Calculated properties

With r²SCAN, we obtain for O vacancy in the vicinity of the a-InGaZnO4/a-SiO2 interface (6.3 Å into the amorphous InGaZnO4 from interface 2, total charge +2, reaction: H in the O vacancy + H on a nearby anion → the vacancy + H2) (remark: one path at one site in one model; the end is hardly a minimum; the reactants have a lower arrangement; not checked against measurements) a ΔE = E_final − E_initial of 0.62 eV. Calculations on threefold-coordinated Ge atom bonded to two Ge and one O, close to the Al2O3/Ge(001) interface (0.3 Å into the Ge from interface 2, the lower (001) face of Ge against Al2O3, total charge 0, reaction: Ge• + H2 → Ge-H + H) with LC-ωPBE (remark: one path at one site in one model; the released atom ends up bonded, not free; an end point may not be fully relaxed; the path dips below its start; not checked against measurements) yield a ΔE = E_final − E_initial of 0.03 eV. With HISS, we obtain for regular In-O bonding site near the all-amorphous interface of Al2O3 on InGaZnO4 (3.3 Å into the amorphous InGaZnO4 from interface 2, total charge 0, reaction: In-O + HF → In-F + H-O) (remark: one path at one site in one model; the start was held apart, and is no minimum; the start is hardly a minimum; the path dips below its start; not checked against measurements) a ΔE = E_final − E_initial of -0.84 eV. With HSE06, we obtain for an undercoordinated C atom with three Si neighbours near the interface of 4H-SiC/SiO2 on the polar faces of the 4H-SiC (0.8 Å into the 4H-SiC from interface 2, the C face, (000-1), of 4H-SiC against SiO2, total charge +1, reaction: among the atoms of C-H + H in a bond of the channel, a step that breaks C-H and Si-H and forms C-H and C-Si) (remark: one path at one site in one model; the reactants have a lower arrangement; the products have a lower arrangement; this method missed its lab check) a ΔE = E_final − E_initial of -0.17 eV. With r²SCAN, we obtain for an N dangling bond (backed by two Si) near the interface of Si3N4 on the polar faces of GaN (2.7 Å into the amorphous Si3N4 from interface 1, the Ga face, (0001), of GaN against Si3N4, total charge 0, reaction: N-H + H′2 → N-H′ + HH′) (remark: one path at one site in one model; the bonds that change differ from those named; not checked against measurements) a ΔE = E_final − E_initial of -1.08 eV. With r2SCAN+rVV10, we obtain for Si DB with Si_2O backbonding near the interface of HfO2/SiO2/Si(001) (0.6 Å into the Si from interface 1, the upper (001) face of Si against SiO2, total charge 0, reaction: Si• + H2S → Si-SH + H) (remark: one path at one site in one model; the released atom ends up bonded, not free; not checked against measurements) a ΔE = E_final − E_initial of -1.06 eV. With HSE06, we obtain for host O atom near the interface of a-HfO2 on a-InGaZnO4 (5.6 Å into the amorphous HfO2 from interface 2, total charge +1, reaction: among the atoms of O-H, a step that breaks O-H and forms Zn-O, Hf-O, Hf-H and O-H) (remark: one path at one site in one model; not checked against measurements) a ΔE = E_final − E_initial of -0.43 eV. Calculations on an N dangling bond (backed by three Ga) near the interface of Al2O3 on Al0.25Ga0.75N(0001) (1.0 Å into the Al0.25Ga0.75N from interface 2, the N face, (000-1), of Al0.25Ga0.75N against Al2O3, total charge 0, reaction: N• + H2 → N-H + H) with HSE06 (remark: one path at one site in one model; not checked against measurements) yield a ΔE = E_final − E_initial of -0.57 eV. With HISS, we obtain for a Si dangling bond (backed by three Si, a model of the Pb1 centre) near the interface of SiO2/Si(001) (0.6 Å into the Si from interface 2, total charge 0, reaction: Si-H + NH3 → Si-NH2 + H2) (remark: one path at one site in one model; an end point may not be fully relaxed; the path dips below its start; not checked against measurements) a ΔE = E_final − E_initial of -0.76 eV. With HISS, we obtain for the •Si≡Si3 defect near the HfO2/Si(001) interface (0.6 Å into the Si from interface 1, the upper (001) face of Si against HfO2, total charge +1, reaction: among the atoms of Si-H + H on an anion, a step that breaks Si-H and O-H and forms Si-H and O-H) (remark: one path at one site in one model; the reactants have a lower arrangement; the end differs between HSE06 and r2SCAN; the same calculation in HSE06 missed its lab check) a ΔE = E_final − E_initial of 0.00 eV. With HISS, we obtain for a Si dangling bond (back-bonded to two Ge and one O) near the HfO2/SiO2/Si0.75Ge0.25(001) interface with Si0.75Ge0.25 strained to Si (0.4 Å into the Si0.75Ge0.25 from interface 4, the lower (001) face of Si0.75Ge0.25 against SiO2, total charge 0, reaction: Si-H + H2O → Si-OH + H2) (remark: one path at one site in one model; the molecule starts bonded to another atom; the products have a lower arrangement; not checked against measurements) a ΔE = E_final − E_initial of 1.05 eV. Calculations on a regular Hf-O bond near the interface of amorphous HfO2 on amorphous InGa3Zn2O8 (3.0 Å into the amorphous HfO2 from interface 1, total charge 0, reaction: Hf-O + H2 → Hf-H + H-O) with r²SCAN (remark: one path at one site in one model; the reactants have a lower arrangement; the products have a lower arrangement; not checked against measurements) yield a ΔE = E_final − E_initial of 0.16 eV. Calculations on an N dangling bond bonded to two Si, close to the interface of Si3N4 on polar Al0.25Ga0.75N faces (1.8 Å into the amorphous Si3N4 from interface 2, the N face, (000-1), of Al0.25Ga0.75N against Si3N4, total charge 0, reaction: among the atoms of N• + H2, a step that breaks N-H and N-H and forms N-Si, N-H and Si-H) with LC-ωPBE (remark: one path at one site in one model; the dangling bond's spin starts on another atom; the products have a lower arrangement; not checked against measurements) yield a ΔE = E_final − E_initial of 2.19 eV. Calculations on an O vacancy near the interface of amorphous ZrO2 on amorphous Al2O3 (0.1 Å into the amorphous Al2O3 from interface 1, total charge 0, reaction: the O vacancy + H2 → 2 H on its cations) with HISS (remark: one path at one site in one model; the start was held apart, and is no minimum; the H2 is bound to the site; not checked against measurements) yield a ΔE = E_final − E_initial of -1.57 eV. Calculations on the •Ge≡Ge3 defect near the GeO2/Ge(001) interface (0.9 Å into the Ge from interface 1, total charge 0, reaction: Ge• + HF → Ge-F + H) with LC-ωPBE (remark: one path at one site in one model; not checked against measurements) yield a ΔE = E_final − E_initial of 1.55 eV. Calculations on a dangling bond of C3≡Si• type near the Al2O3/4H-SiC(0001) interface (0.8 Å into the 4H-SiC from interface 1, the Si face, (0001), of 4H-SiC against Al2O3, total charge 0, reaction: Si• + H2O → Si-OH + H) with LC-ωPBE (remark: one path at one site in one model; an end point may not be fully relaxed; the path dips below its end; not checked against measurements) yield a ΔE = E_final − E_initial of -0.54 eV. With RPBE, we obtain for a regular Al-O bond near the interface of amorphous Al2O3 on amorphous InGa3Zn2O8 (0.1 Å into the amorphous InGa3Zn2O8 from interface 1, total charge 0, reaction: among the atoms of Al-O + H2, a step that breaks In-O and H-H and forms In-H, Zn-O and O-H) (remark: one path at one site in one model; not checked against measurements) a ΔE = E_final − E_initial of 0.92 eV. With HSE06, we obtain for an O vacancy near the interface of Hf0.5Zr0.5O2/SiO2 on the (001) surface of Si (0.1 Å into the amorphous SiO2 from interface 2, the first interface of SiO2 with Hf0.5Zr0.5O2, total charge +2, reaction: H in the O vacancy + H on a nearby anion → the vacancy + H2) (remark: one path at one site in one model; not checked against measurements) a ΔE = E_final − E_initial of -0.81 eV. Calculations on an AsGaIn≡As• centre near the interface of Al2O3 on As-terminated In0.5Ga0.5As(001) (1.3 Å into the In0.5Ga0.5As from interface 1, the upper As-terminated (001) face of In0.5Ga0.5As against Al2O3, total charge 0, reaction: As-H + HF → As-F + H2) with RPBE (remark: one path at one site in one model; an end point may not be fully relaxed; the path dips below its start; not checked against measurements) yield a ΔE = E_final − E_initial of 0.11 eV. With HISS, we obtain for a regular B-N bond near the interface of h-BN on monolayer WSe2 (1.9 Å into the h-BN from interface 1, total charge 0, reaction: among the atoms of B-N + H2, a step that breaks H-H and forms B-H and N-H) (remark: one path at one site in one model; may include a change elsewhere in the stack; not checked against measurements) a ΔE = E_final − E_initial of 1.30 eV. With r2SCAN+rVV10, we obtain for an O vacancy near the interface of Si4O5N2 on Si(001) (4.7 Å into the amorphous Si4O5N2 from interface 1, total charge 0, reaction: among the atoms of Si-Si + H2O, a step that breaks O-H and forms Si-H) (remark: one path at one site in one model; may include a change elsewhere in the stack; not checked against measurements) a ΔE = E_final − E_initial of -3.29 eV. Calculations on an O vacancy near the interface of monoclinic HfO2(001) on amorphous SiO2 (2.2 Å into the amorphous SiO2 from interface 1, total charge 0, reaction: among the atoms of Si-Si + HF, a step that breaks Hf-F, O-Si, Si-F, Si-O and Si-H and forms Si-H and Si-F) with RPBE (remark: one path at one site in one model; not checked against measurements) yield a ΔE = E_final − E_initial of 1.26 eV. Calculations on near-interfacial nitrogen vacancy in the Si3N4/Si(001) system (2.1 Å into the amorphous Si3N4 from interface 1, total charge +2, reaction: H in the N vacancy → the vacancy + H on a nearby anion) with HSE06 (remark: one path at one site in one model; the products have a lower arrangement; not checked against measurements) yield a ΔE = E_final − E_initial of 0.88 eV. Calculations on a Ge dangling bond (backed by three Ge) near the interface of HfO2 on Ge(001) (0.7 Å into the Ge from interface 2, the lower (001) face of Ge against HfO2, total charge 0, reaction: Ge• + H2 → Ge-H + H) with LC-ωPBE (remark: one path at one site in one model; the released atom ends up bonded, not free; an end point may not be fully relaxed; may include a change elsewhere in the stack; the path dips below its start; not checked against measurements) yield a ΔE = E_final − E_initial of 0.08 eV. Calculations on regular In-O bonding site near the all-amorphous interface of HfO2 on InGaZn4O7 (0.7 Å into the amorphous InGaZn4O7 from interface 2, total charge 0, reaction: among the atoms of In-O + HF, a step that breaks Ga-F, Zn-O, Zn-O, Zn-O, O-Hf, Hf-O, Hf-O and O-H and forms Zn-F, Zn-O, Zn-O, O-Hf, O-Hf, Hf-O, Hf-O and O-H) with RPBE (remark: one path at one site in one model; an end point may not be fully relaxed; may include a change elsewhere in the stack; not checked against measurements) yield a ΔE = E_final − E_initial of 0.32 eV. With HSE06, we obtain for near-interface Si dangling bond (back bonds: 2 N, 1 O) in Si2N2O on Si(001) (3.4 Å into the amorphous Si2N2O from interface 2, total charge 0, reaction: Si-H → bare Si + H on a nearby anion) (remark: one path at one site in one model; not checked against measurements) a ΔE = E_final − E_initial of 2.58 eV. With RPBE, we obtain for an N dangling bond (backed by three Ga) near the interface of SiO2 on the polar faces of GaN (0.9 Å into the GaN from interface 2, the N face, (000-1), of GaN against SiO2, total charge 0, reaction: N• + H2 → N-H + H) (remark: one path at one site in one model; not checked against measurements) a ΔE = E_final − E_initial of -0.21 eV. Calculations on regular In-O bonding site near the all-amorphous interface of Al2O3 on In3GaZn2O8 (3.3 Å into the amorphous In3GaZn2O8 from interface 2, total charge 0, reaction: among the atoms of In-O + HF, a step that breaks Zn-O and O-H and forms Zn-O, Zn-O and O-H) with HSE06 (remark: one path at one site in one model; not checked against measurements) yield a ΔE = E_final − E_initial of -0.29 eV. Calculations on regular In-O bonding site near the all-amorphous interface of Al2O3 on InGaZn4O7 (2.0 Å into the amorphous InGaZn4O7 from interface 2, total charge 0, reaction: In-O + H2O → In-OH + H-O) with RPBE (remark: one path at one site in one model; not checked against measurements) yield a ΔE = E_final − E_initial of 0.45 eV. Calculations on a Ga dangling bond with two As and one O back-bond near the Al2O3/Ga-terminated GaAs(001) interface (0.8 Å into the GaAs from interface 1, the upper cation-terminated (001) face of GaAs against Al2O3, total charge 0, reaction: Ga-H → bare Ga + H in a nearby bond) with HSE06 (remark: one path at one site in one model; the bonds that change differ from those named; not checked against measurements) yield a ΔE = E_final − E_initial of 1.46 eV. Calculations on an S vacancy near the interface of amorphous SiO2 on one-layer MoS2 (1.5 Å into the monolayer MoS2 from interface 1, total charge 0, reaction: the S vacancy + H2 → 2 H on its cations) with HISS (remark: one path at one site in one model; not checked against measurements) yield a ΔE = E_final − E_initial of -0.30 eV.